We ran r2SCAN, with a whole hole on lanthanum oxytelluride (I4/mmm, No. 139) (element: O, hole: whole) and found that its position of the first maximum in the first derivative of the full-core-hole O K-edge XAS spectrum is 531.1 eV, its energy of the first absorption maximum at the oxygen K edge in the full-core-hole (FCH) approximation is 532.6 eV, its absorption cross-section at the first O K-edge peak with a full core hole is 1.102 Mb and its position of the oxygen K-edge absorption maximum in the full core-hole (FCH) approximation is 532.6 eV.
We ran r2SCAN, with a whole hole on potassium fluoroselenite (P2₁/m, No. 11) (element: O, hole: whole) and found that its position of the first maximum in the first derivative of the full-core-hole O K-edge XAS spectrum is 531.2 eV, its energy of the first absorption maximum at the oxygen K edge in the full-core-hole (FCH) approximation is 532.7 eV, its absorption cross-section at the first O K-edge peak with a full core hole is 1.738 Mb and its position of the oxygen K-edge absorption maximum in the full core-hole (FCH) approximation is 532.7 eV.
When mercury(I) monofluorophosphate (Ibam, No. 72) (element: O, hole: whole) is calculated with r2SCAN, with a whole hole, the position of the first maximum in the first derivative of the full-core-hole O K-edge XAS spectrum is 532.2 eV, the energy of the first absorption maximum at the oxygen K edge in the full-core-hole (FCH) approximation is 532.8 eV, the absorption cross-section at the first O K-edge peak with a full core hole is 0.431 Mb and the position of the oxygen K-edge absorption maximum in the full core-hole (FCH) approximation is 536.9 eV.
We ran r2SCAN, with a whole hole on YAlO3 (Pnma) (element: O, hole: whole) and found that its position of the first maximum in the first derivative of the full-core-hole O K-edge XAS spectrum is 533.9 eV, its energy of the first absorption maximum at the oxygen K edge in the full-core-hole (FCH) approximation is 536.1 eV, its absorption cross-section at the first O K-edge peak with a full core hole is 1.010 Mb and its position of the oxygen K-edge absorption maximum in the full core-hole (FCH) approximation is 542.1 eV.
When strontium selenate (I4₁/a, No. 88) (element: O, hole: whole) is calculated with r2SCAN, with a whole hole, the position of the first maximum in the first derivative of the full-core-hole O K-edge XAS spectrum is 531.8 eV, the energy of the first absorption maximum at the oxygen K edge in the full-core-hole (FCH) approximation is 532.2 eV, the absorption cross-section at the first O K-edge peak with a full core hole is 1.935 Mb and the position of the oxygen K-edge absorption maximum in the full core-hole (FCH) approximation is 532.2 eV.